DFT results

sapphire (Al2O3), defect pair of a chlorine atom occupying an oxygen lattice site and an yttrium atom occupying an aluminum lattice site, charge +2, spin 1/2, about C1 symmetry, nucleus: O with 3 Al at 1.86 to 1.94 Å and 1 Y at 2.09 Å, 2.2 Å from the atom with the most spin by DD-PBE0 on HSE06 geometries -> isotropic ¹⁷O hyperfine coupling a -54.9 MHz, axial ¹⁷O hyperfine coupling b (A∥ = a + 2b) -29.9 MHz, quadrupole coupling eQVzz/h of ¹⁷O -2.77 MHz, net spin on the atom (in its Voronoi cell) 0.169 electrons
HfO2 (space group Pca21), Si on Hf's site next to Ti on Hf's site, charge -3, spin 3/2, about C1 symmetry, nucleus: O with 1 Si at 1.70 Å and 2 Hf at 2.09 to 2.23 Å, 3.18 Å from the atom with the most spin by HSE06 hybrid DFT (remark: a state with opposed spins is lower; the ground state is unsure; the electron may be partly the host's own) -> isotropic ¹⁷O hyperfine coupling a -15.2 MHz, axial ¹⁷O hyperfine coupling b (A∥ = a + 2b) -2.13 MHz, net spin on the atom (in its Voronoi cell) 0.045 electrons, net s spin on the atom (in its PAW sphere) 0.005 electrons, net p spin on the atom (in its PAW sphere) 0.030 electrons
monoclinic ZrO2 (space group P21/c), Hf on Zr's site next to La on Zr's site, charge 0, spin 1/2, about C1 symmetry, nucleus: O with 1 O at 2.11 Å, 3 Zr at 2.21 to 2.25 Å and 1 Hf at 2.50 Å, 2.11 Å from the atom with the most spin by PBEsol on HSE06 geometries (remark: a lower, rearranged state exists) -> isotropic ¹⁷O hyperfine coupling a -52.4 MHz, axial ¹⁷O hyperfine coupling b (A∥ = a + 2b) -63.9 MHz, quadrupole coupling eQVzz/h of ¹⁷O -5.99 MHz, net spin on the atom (in its Voronoi cell) 0.410 electrons
periclase (MgO), defect pair of a lithium atom occupying a magnesium lattice site and a sodium atom occupying a magnesium lattice site, charge -1, spin 1/2, about Cs symmetry, nucleus: O with 6 Mg at 2.11 to 2.17 Å, 2.7 Å from the atom with the most spin by r²SCAN on HSE06 geometries (remark: HSE06, which gave the structure, may spread the hole too far; in a test radical the isotropic part was over 25% off the all-electron value) -> isotropic ¹⁷O hyperfine coupling a -20.6 MHz, axial ¹⁷O hyperfine coupling b (A∥ = a + 2b) -22.3 MHz
HfZrO4 (space group Pc, #7), defect pair of a tungsten atom occupying a hafnium lattice site and a vacancy on the oxygen sublattice, polar orthorhombic phase, Hf and Zr in alternate (001) planes, charge +1, spin 1/2, on the O site with 2 Hf and 2 Zr at a mean 2.19 Å, about C1 symmetry, nucleus: O with 1 W at 2.03 Å, 1 Zr at 2.11 Å and 1 Hf at 2.12 Å, 2.03 Å from the atom with the most spin by HSE06 hybrid DFT -> isotropic ¹⁷O hyperfine coupling a 3.75 MHz, axial ¹⁷O hyperfine coupling b (A∥ = a + 2b) -3.09 MHz, quadrupole coupling eQVzz/h of ¹⁷O -2.76 MHz, field-gradient asymmetry η 0.52, net spin on the atom (in its Voronoi cell) 0.018 electrons, net s spin on the atom (in its PAW sphere) -0.001 electrons